Computed values

Calculations on an ordered monolayer of the carboxylic acid C7H5F9O2 (R-COOH → RCOO* + ½ H2, R = 1H,1H,2H,2H-perfluorohexyl) on bare RuAl(110) with r2SCAN+rVV10 on rev-vdW-DF2 geometries (remark: not checked against measurements; r2SCAN+rVV10's magnetism here may be an artefact; a small difference, which magnifies errors) yield a reaction energy per added molecule (on going from 2.28 to 2.66 per nm², negative if favourable) of -1.1 eV and a reaction energy per added molecule (on going from 2.66 to 3.19 per nm², negative if favourable) of -2.4 eV.
Calculations on an ordered monolayer of the alkyne C20H38 (R-C≡CH → RCC* + ½ H2, R = octadecyl) on bare Ni(111) with r2SCAN+rVV10 on rev-vdW-DF2 geometries (remark: not checked against measurements; a small difference, which magnifies errors) yield a reaction energy per added molecule (on going from 3.85 to 4.81 per nm², negative if favourable) of -3.4 eV and a reaction energy per added molecule (on going from 4.81 to 5.50 per nm², negative if favourable) of -3.8 eV.
With rev-vdW-DF2, we obtain for an ordered monolayer of the sulfonic acid C18H38O3S (R-SO3H → RSO3* + H*, R = octadecyl, H* on a surface anion) on bare rutile SnO2(110) (remark: not checked against measurements; sensitive to the slab's thickness; a small difference, which magnifies errors; at one density or more, not every molecule is bonded to the surface) a reaction energy per added molecule (on going from 3.11 to 4.66 per nm², negative if favourable) of -2.6 eV.
With rev-vdW-DF2, we obtain for an ordered monolayer of the alkene C10H20 (Si-H* + R-CH=CH2 → Si-CH2CH2R*, R = octyl) on Si(110), with one H on each top Si atom (remark: not checked against measurements; a small difference, which magnifies errors) a reaction energy per added molecule (on going from 3.19 to 4.79 per nm², negative if favourable) of -1.9 eV.
Calculations on an ordered monolayer of the thiol C11H25NS (R-SH → RS* + H*, R = 11-aminoundecyl, H* on a surface anion) on clean TiO$_{2}$ anatase (101) with optB88-vdW on rev-vdW-DF2 geometries (remark: not checked against measurements; a small difference, which magnifies errors; at one density or more, protons moved, so the layer isn't quite the equation's product) yield a reaction energy per added molecule (on going from 2.58 to 3.45 per nm², negative if favourable) of -1.9 eV and a reaction energy per added molecule (on going from 3.45 to 5.17 per nm², negative if favourable) of -2.3 eV.
With r2SCAN+rVV10 on rev-vdW-DF2 geometries, we obtain for an ordered monolayer of the thiol C8H18S (R-SH → RS* + H*, R = octyl, H* on a surface anion) on pristine α-Al$_{2}$O$_{3}$(1$\bar{1}$02) (remark: not checked against measurements; a small difference, which magnifies errors) a reaction energy per added molecule (on going from 2.74 to 4.11 per nm², negative if favourable) of -2.5 eV.
Calculations on an ordered monolayer of the thiol C18H38S (R-SH → RS* + H*, R = octadecyl, H* on a surface anion) on bare MgO(100) with rev-vdW-DF2 (remark: not checked against measurements; a small difference, which magnifies errors; at one density or more, protons moved, so the layer isn't quite the equation's product) yield a reaction energy per added molecule (on going from 3.25 to 3.79 per nm², negative if favourable) of -1.7 eV and a reaction energy per added molecule (on going from 3.79 to 4.55 per nm², negative if favourable) of -2.4 eV.
Calculations on an ordered monolayer of the thiol C8H18S (R-SH → RS* + ½ H2, R = octyl) on unfunctionalized NiAl(110) with BEEF-vdW on rev-vdW-DF2 geometries (remark: not checked against measurements; a small difference, which magnifies errors) yield a reaction energy per added molecule (on going from 3.46 to 4.33 per nm², negative if favourable) of -0.9 eV.